r2SCAN+rVV10//rev-vdW-DF2 run on the reaction O2* → 2 O* on Ir(211) precovered with 1.6 (EtCp) per nm², 1.82 nm² cell (remark: the same calculation in rev-vdW-DF2 missed its lab check on clean surfaces' barriers; no saddle was found on the path) finished: peak energy of the proposed pathway relative to the adsorbed products at infinite separation = 2.87 eV, peak energy of the proposed reaction pathway with respect to the gaseous reactant = -2.63 eV